Calculated properties

Within AM05, Al3MnOs2 (Cmmm) is found to have a density of states N(E) averaged over approximately EF ± 0.4 eV of 0.552 states/eV per atom and a maximum site-projected spin moment of 2.889 μB. CaCuMgSi2 (I-4m2) (on the lattice of CaAgMgSi2) was studied in PET-MAD-S 1.6 (machine-learned potential) (remark: without LO-TO splitting), where its ω_max(Γ) equals 368 1/cm. FeNaS3 (R-3) (-1% biaxial strain in the (0001) plane) was studied in r2SCAN meta-GGA, where its calculated band gap equals 0.0 eV. Within HSEsol, Pb4S2SeTe (C2/m) is found to have a transverse wave speed cT in a polycrystalline solid of 1.964 km s⁻¹ and a Debye temperature ΘD from the average sound velocity of 213.9 K. Ga3GdO6 (R3) (+1.2% uniaxial strain along [0001]) was studied in RS-DDH, where its calculated band gap equals 4.9 eV. AuCuY2 (Fm-3m) (on the lattice of Y2CuGa) was studied in r2SCAN meta-GGA, where its density of states N(E) averaged over approximately EF ± 0.2 eV equals 0.527 states/eV per atom and its mean magnitude of the group velocity on the Fermi surface equals 4.943 10⁵ m/s. Al2Na5 (R-3m) was studied in HSE06 hybrid DFT, where its density of states N(E) averaged over approximately EF ± 0.2 eV equals 0.404 states/eV per atom, its GH equals 7.60 GPa, its modulus of elasticity (Hill average) equals 19.82 GPa, its C11 equals 35.86 GPa, its C12 equals 8.43 GPa and its C13 equals 3.85 GPa. AuGa2La (R-3m) was studied in r2SCAN meta-GGA (remark: without LO-TO splitting), where its ω_max(Γ) equals 178 1/cm. Pd2Ti (I4/mmm) (+3% uniaxial strain along [100], other dimensions held) was studied in LAK, where its density of states N(E) averaged over approximately EF ± 0.2 eV equals 0.607 states/eV per atom, its mean magnitude of the group velocity on the Fermi surface equals 3.182 10⁵ m/s, its strain-induced change in total energy equals 6.409 meV/atom and its uniaxial stress (+ tensile, − compressive) equals 4.486 GPa. CaY3Pt4Mg2 (C2) was studied in DFT (PBEsol), where its Debye temperature ΘD from the average sound velocity equals 241.4 K. Within r2SCAN+D3(BJ), NbSSe3W (P3m1) (at 4 GPa) is found to have a density of states N(E) averaged over approximately EF ± 0.2 eV of 0.439 states/eV per atom. GaMg2Rh4Si (P4/mmm) was studied in r2SCAN meta-GGA, where its volume equals 13 Å^3/atom. NbS (niobium monosulfide) (Cmcm) was studied in r2SCAN meta-GGA, where its density of states N(E) averaged over approximately EF ± 0.4 eV equals 0.610 states/eV per atom. Mn5Si (Cmmm) was studied in optB88-vdW, where its calculated band gap equals 0.0 eV. Within PET-MAD-S 1.6 (machine-learned potential), CuMgP (P4/nmm) is found to have a GH of 47.87 GPa, a modulus of elasticity (Hill average) of 122.7 GPa, a C11 of 175.7 GPa, a C12 of 33.82 GPa, a C13 of 66.77 GPa and a C33 of 156.6 GPa. Within HSE06 hybrid DFT, LiFePb2O6 (R3) is found to have a maximum site-projected spin moment of 4.126 μB. Cd2HgZnTeSe2S (Pm) was studied in r2SCAN meta-GGA, where its volume equals 28 Å^3/atom. Within PET-OMAD-S (machine-learned potential), MgV2S6 (C2/m) is found to have a compression modulus of 38 GPa. Within mBEEF, Ca2N2PdPt (Pmmm) is found to have a volume of 17 Å^3/atom. Y3RuAl3Sn2 (P-62m) (on the lattice of Sc3RuAl3Sn2) was studied in HISS, where its density of states N(E) averaged over approximately EF ± 0.2 eV equals 0.198 states/eV per atom. TaS (tantalum monosulfide) (P63/mmc) was studied in DFT (PBEsol), where its volume equals 15 Å^3/atom. Within DFT (PBEsol), CuNa2RbS2 (I4/mmm) (remark: without LO-TO splitting) is found to have an ω_max(Γ) of 434 1/cm. Br5Li3Tl2 (C2/m) (+1% biaxial strain in the (001) plane, other dimensions held) was studied in r2SCAN meta-GGA, where its strain-induced change in total energy equals 0.830 meV/atom and its mean in-plane stress σ∥ (positive = tensile) equals 0.469 GPa. SrPdAuGe2 (F222) was studied in vdW-DF, where its density of states N(E) averaged over approximately EF ± 0.4 eV equals 0.441 states/eV per atom.